## Ta2V3Si [P63/mmc]
LDA results
remark: doubtful: it includes the strain energy of another functional's geometry
E_form: -0.36 eV per atom

## Rb4GaVF12 [P-3m1, #164], ε_[0001] = +1.5%, uniaxial
r²SCAN+D3(BJ) results
cell volume per atom: 16.2 Å^3/atom